Computed values

gamma-Nb4N3 (space group I4/mmm, No. 139), Co atom occupying a Nb lattice site (Co_Nb) (4-fold site), 25% Co substitution | PBEsol | mean density of states in a window of roughly ±0.4 eV centred on EF: 0.707 states/eV per atom
BaPd3Ga2 (space group P6/mmm, No. 191), Al atom occupying a Ga lattice site (Al_Ga), 1 out of 12 | PBEsol | mean density of states in a window of roughly ±0.4 eV centred on EF: 0.325 states/eV per atom
Ba2SnBi2 (space group P4/mbm, No. 127) | WC | mean density of states in a window of roughly ±0.4 eV centred on EF: 0.496 states/eV per atom
Y3Ir2Pd (space group Cmmm), neutral Pd-on-Ir antisite, 24-atom cell | LDA | mean density of states in a window of roughly ±0.4 eV centred on EF: 0.483 states/eV per atom